Q: What does rev-vdW-DF2 give for Ir(211) with adsorbed C2H4?
A: The shortest bond from adsorbate C to surface Ir is 2.12 Å, the C-H bond length within the adsorbate is 1.10 Å and the C-C bond length within the adsorbate is 1.49 Å.